1. tetragonal Cs₂F₅Ni [P4/mmm]: HSE06 volume per atom 21.5 Å^3/atom
2. trigonal BInNbTa [P-3m1]: PBEsol ρ_calc 10.33 g/cm³, average nearest-neighbor distance 2.420 Å, a 3.201 Å, cell length c 14.47 Å, avg. NN distance at the B site (6 neighbors) 2.222 Å